Within r²SCAN, a Ga atom (bonded to 4 O; 2.72 Å from the defect) at interstitial H (charge -1; as a hydroxyl; nearest metals Ga at 2.4 Å, In at 2.6 Å, Ga at 2.7 Å, Ga at 2.9 Å and Zn at 3.1 Å) in melt-quenched amorphous InGaZnO4 (quench rate 3 K/ps) (remark: not checked against measurements; a learned potential made the glass; metals trap two of the electrons, and in HSE06 such forms are almost never as stable as charge +1; without the cell's charged background, about 0.2 eV higher per unit of positive charge; with the core hole its sign may differ) is found to have an initial-state Ga 1s core-level binding energy shift relative to the Ga average in the defect-free film of -0.09 eV and an initial-state ΔBE(Ga 1s) vs. the same atom without the defect of -0.36 eV.